First-principles data

- m-zirconium dioxide, (Ga_Zr–Cl_O) defect complex, charge -1, spin 1/2, on the O site with 3 Zr at a mean 2.09 Å, about C1 symmetry, nucleus: Zr with 7 O at 2.03 to 2.32 Å, 3.97 Å from the atom with the most spin: PBEsol on HSE06 geometries (remark: hardly checked against measurements for such a metal; this charge is never the stable one; the orbital term is left out, and may be large; the isotropic part lacks core polarization) ⁹¹Zr anisotropic hyperfine coupling constant b (A∥ = a + 2b) 1.19 MHz
- HZO (Pc, no. 7), (W_Hf–La_Zr) defect complex, polar orthorhombic phase, Hf and Zr in alternate (001) planes, charge 0, spin 1/2, about C1 symmetry, nucleus: Zr with 7 O at 2.03 to 2.26 Å, 3.46 Å from the atom with the most spin: r²SCAN on HSE06 geometries (remark: hardly checked against measurements for such a metal; the isotropic part lacks core polarization; in a test radical the isotropic part was over 25% off the all-electron value) ⁹¹Zr anisotropic hyperfine coupling constant b (A∥ = a + 2b) -0.59 MHz